Computed values

Crystal & Space group & System & Theory & Remark & Result & measured \\
\hline
orthorhombic Sb₂Se₃ & Pnma, no. 62 & +2% uniaxial deformation along [001], cell otherwise fixed & EV93 & - & calculated E_g 1.22 eV & unstrained Sb2Se3 (orthorhombic, Pnma): band gap = 1.2 eV \\
tetragonal Mg₄BaGe₂Si & P4/mmm, no. 123 & - & HSE03 & - & D(E) averaged from about 0.2 eV below to about 0.2 eV above E_F 0.128 states/eV per atom & - \\
orthorhombic BiSrAs & Cmcm, no. 63 & - & DFT-LDA & - & D(E) averaged from about 0.2 eV below to about 0.2 eV above E_F 0.375 states/eV per atom & - \\
cubic CaSr₃O₄ & Pm-3m, no. 221 & +0.5% strain applied along the [001] axis & DFT (PBEsol) & - & minimum optical phonon frequency ω_min at the Γ point (imaginary modes negative) 33.90 1/cm & - \\
orthorhombic NbTaLi₂O₆ & Imm2, no. 44 & - & DFT (PBEsol) & - & CBM effective mass 0.54 m_0 & - \\
IrIn6 & P4/mmm & at 3 GPa & DFT (PBEsol) & doubtful & D(E) averaged from about 0.2 eV below to about 0.2 eV above E_F 0.442 states/eV per atom & - \\
rhombohedral Ga₂In₃N₄As & R3m, no. 160 & +2.25% strain applied along the [0001] axis & optB88-vdW & - & D(E) averaged from about 0.2 eV below to about 0.2 eV above E_F 0.040 states/eV per atom & - \\
Al5P2As3 & I-4m2 & - & HSE06 hybrid DFT & - & calculated direct band gap 2.224 eV & - \\
tetragonal ScLaAs & P4/nmm, no. 129 & - & LAK & - & mean atomic volume 25.9 Å³ per atom & - \\
W2RuPt & P4/mmm & - & r2SCAN meta-GGA & - & formation energy -0.16 eV/atom & - \\
monoclinic ZrHf₃Y₄Sb₄ & C2/m, no. 12 & - & r2SCAN meta-GGA & - & formation energy -0.87 eV/atom & - \\
trigonal Cd₃MgS₄ & P3m1, no. 156 & +3% strain applied along the [0001] axis & r2SCAN meta-GGA & without LO-TO splitting & highest optical phonon frequency at Γ 356 1/cm & - \\
tetragonal Ni₂Ir₂GeSi & P4mm, no. 99 & - & optB88-vdW & doubtful: it includes the strain energy of another functional's geometry & formation energy -0.26 eV/atom & - \\
hexagonal AuSrAs & P6₃/mmc, no. 194 & - & PET-OMat-S (machine-learned potential) & - & mean atomic volume 25.5 Å³ per atom & - \\
rhombohedral Sn₂Pb₂S₃Se & R-3m, no. 166 & - & AK13 & - & calculated E_g 0.92 eV & - \\
orthorhombic Zn₃Pt₃Zr₂Hf & Amm2, no. 38 & - & HSE06 hybrid DFT & - & bulk modulus B 159 GPa & - \\
tetragonal AuBa₂Sb & P4/mmm, no. 123 & - & rVV10 & doubtful: it includes the strain energy of another functional's geometry & formation energy -0.93 eV/atom & - \\
trigonal GaCu₂ScO₄ & P-3m1, no. 164 & at a pressure of 4 GPa & r2SCAN meta-GGA & - & lattice thermal conductivity at 300 K, averaged over x, y and z 19.00 W m⁻¹ K⁻¹; κ_L perpendicular to c at 300 K 15.46 W m⁻¹ K⁻¹; κ_L along the c axis at 300 K 26.08 W m⁻¹ K⁻¹; mean phonon thermal conductivity κ_ph at 300 K, excluding phonon-isotope scattering 19.34 W m⁻¹ K⁻¹ & - \\
NaLi2Zr3Rh3Sn3 & Imm2 & at 9 GPa & HSE06 hybrid DFT & - & longest Na–neighbour distance in the first coordination sphere 2.792 Å; volumetric change -5.747 % & - \\
Co7Cu & Fm-3m & - & DFT-LDA & - & formation energy 0.08 eV/atom & - \\
Ca4AsTe2Cl & I4/mmm & - & r2SCAN meta-GGA & - & formation energy -1.90 eV/atom & - \\
ZrGeO4 & I41/a & +0.8% biaxial strain in the (100) plane & DFT (PBEsol) & - & strain energy E_s 1.505 meV per atom; half-trace of the in-plane stress tensor (compression negative) 2.862 GPa & - \\
tetragonal CuZr₄Hf & P4/mmm, no. 123 & - & r2SCAN meta-GGA & - & room-temperature resistivity 70.0 μΩ cm & - \\
rhombohedral TlSr₂RbI₆ & R3, no. 146 & - & HSE06 hybrid DFT & - & mean atomic volume 49.9 Å³ per atom & - \\
rhombohedral HgCd₂Be₂Se₅ & R3m, no. 160 & - & PET-OMat-S+D3(BJ) (machine-learned potential) & without LO-TO splitting & highest optical phonon frequency at Γ 556 1/cm & - \\
L12 AlCu₃ & - & - & DFT-LDA & - & D(E) averaged from about 0.4 eV below to about 0.4 eV above E_F 0.304 states/eV per atom & - \\
AgInSeTe & Cc & - & MACE-MPA-0+D3(BJ) (machine-learned potential) & - & formation energy -0.29 eV/atom & - \\
tetragonal Cd₃BeSe₄ & I-42m, no. 121 & - & DFT (PBEsol) & doubtful & direction-averaged optical dielectric constant 7.404; isotropically averaged refractive index n(λ → ∞) 2.721 & - \\
hexagonal Ru₃ScB₂ & P6/mmm, no. 191 & - & GAM & - & formation energy -0.36 eV/atom & - \\
Ti2W3 & R-3m & - & DFT (PBEsol) & - & mean atomic volume 15.6 Å³ per atom & - \\
orthorhombic Cd₃Be₂Se₂Te₃ & Imm2, no. 44 & at a pressure of 2 GPa & HSE06 hybrid DFT & - & calculated E_g 1.81 eV & - \\
monoclinic AlIn₃Sb₂Te₆ & C2/m, no. 12 & - & r2SCAN meta-GGA & - & mean atomic volume 31.0 Å³ per atom & - \\